First-principles data

| Crystal | Case | Theory | Remark | Change in average atomic-site electrostatic potential from the bottom layer to the top layer [mV] |
|---|---|---|---|---|
| 0°-aligned BN/BN bilayer (bottom layer Ab, top layer Bc) | ε_biaxial = -4%, registry given bottom first, anions in caps | rev-vdW-DF2 with spin-orbit coupling | not checked against measurements | 107.0 |